Br6 Cd1 Ni2 in C2/m, 2D form, 1-layer by LDA => total magnetic moment per atom 0.44 Bohr magnetons per atom
MgGeBr6 in R3, sheet, 1 layer by LDA => conduction band minimum below the vacuum level 5.82 eV
Al1 Ga1 S3 in C2/m, neutral Al interstitial, 30-atom supercell, elemental reference states by PBEsol (remark: doubtful: it includes the strain energy of another functional's geometry) => E_f 1.00 eV
Ge3 Ir1 La1 in I4mm, (100) face, d_slab = 6.7 Å by r2SCAN => γ_surf 1.07 J/m²
ordered Cd0.5Zn0.5O in P3m1 by PBE => second-order elastic constant C44 20.85 GPa, Poisson's ratio νH in the Hill approximation 0.383, longitudinal sound speed in the polycrystalline material 4.800 km s⁻¹, transverse sound velocity vt of the polycrystalline aggregate 2.089 km s⁻¹, θD from the mean sound velocity 288.1 K
In3P2Sb in I-4m2, neutral Sb-on-P antisite, 30-atom cell, from the pure elements by PBEsol => E_f 0.30 eV
TaWMo2N4 in P3m1, neutral Ta vacancy, 32-atom cell by LDA => mean density of states in a window of roughly ±0.4 eV centred on EF 0.339 states/eV per atom
TaNbC in P3m1, neutral Ta interstitial, 27-atom cell by SCAN => mean density of states in a window of roughly ±0.4 eV centred on EF 0.355 states/eV per atom
ordered Mg0.5Zn0.5Te0.875Se0.125 in Pm by PET-OMat-S+D3(BJ) (machine-learned potential) => E_form -0.60 eV atom⁻¹
hcp Pb in P63/mmc, (0001) surface, 17.5 Å film by PW91 => mean density of states in a window of roughly ±0.2 eV centred on EF 0.516 states/eV per atom
Ge1 Hg1 Se2 in Pmn21, (100) face, d_slab = 9.8 Å by HSE06 => IP 5.73 eV
ordered AlSb0.5As0.5 in P-4m2 by LDA => computed electronic band gap 0.81 eV
Al1 In2 Sb3 in I-4m2, Ga substitutional on Al, 1 out of 5 by r²SCAN+D3(BJ) (remark: doubtful: it includes the strain energy of another functional's geometry) => substitution energy E_sub 0.07 eV
Al1 Cu1 in P4/mmm by r²SCAN+rVV10 => mean density of states in a window of roughly ±0.4 eV centred on EF 0.276 states/eV per atom
ordered Hf0.5Zr0.5N in P-6m2 by PBEsol => mean density of states in a window of roughly ±0.2 eV centred on EF 0.257 states/eV per atom, average band velocity magnitude at EF 6.350 10⁵ m/s
Au5 Cu1 Sn6 in R-3 by LAK => computed electronic band gap 0.00 eV
Co1 Ni1 Pd2 in Cmmm by PBEsol => mean density of states in a window of roughly ±0.4 eV centred on EF 1.345 states/eV per atom, spin polarization around the Fermi energy -65.55 %, highest spin magnetic moment among all atomic sites 1.924 Bohr magnetons
Sc3InN4 in Pmmm, neutral Li interstitial, 32-atom cell by PBE (remark: doubtful) => total magnetic moment per cell 0.132 Bohr magnetons, highest spin magnetic moment among all atomic sites 0.010 Bohr magnetons
Cs3OCl in Pnma, (010) surface, 4.5 Å film by PBE => IP 2.20 eV
ordered W0.5Mo0.5Se2 in C2/m, 2D form, 1-layer by LDA => IP 5.67 eV
ordered CdS0.25Se0.75 in P3m1, Te substitutional on Se (site 2 of 3), 1 out of 12 by HSE06@PBE => computed widest DOS gap near the Fermi level EF 1.292 eV, computed occupied-unoccupied gap 1.292 eV
rutile VO2 in P42/mnm, (100) surface, 4.6 Å film by PBE => average nearest-neighbor distance 1.800 Å, geometric slab thickness excluding atomic radii 4.186 Å, shortest interatomic contact 1.796 Å
ordered GeS0.2Se0.2Te0.6 in Cm, (010) face, d_slab = 4.1 Å by LDA (remark: doubtful: it includes the strain energy of another functional's geometry) => γ_surf 0.37 J/m²
Au1 Cu1 Sn8 in C222 by PET-OMat-S (machine-learned potential) => average volume per atom 25.6 A^3/atom